{"formula": "a-InGaZnO (In:Ga:Zn = 1:2:1)", "case": "Ga atom (neighbours O at 1.82, 1.83 and 1.87 Å; nearest metal Ga at 2.95 Å; 1.88 Å from the defect) at an O vacancy (charge +1; the missing O was bonded to 3 Ga; nearest metals Ga at 1.7 Å, Ga at 1.9 Å, Ga at 2.6 Å, Ga at 3.4 Å and Zn at 3.4 Å)", "xc": "r2SCAN meta-GGA", "remark": "not checked against measurements; a learned potential made the glass; this method's Ga and In couplings were 30 to 70% too small in two measured radicals; the isotropic part lacks core polarization; this form is never the stable one in HSE06", "isotropic hyperfine parameter for ⁶⁹Ga [MHz]": 986, "⁶⁹Ga principal hyperfine coupling (smallest in magnitude) [MHz]": 934, "intermediate-magnitude principal value of the ⁶⁹Ga hyperfine tensor [MHz]": 936, "principal value of A(⁶⁹Ga) with the largest magnitude [MHz]": 1089}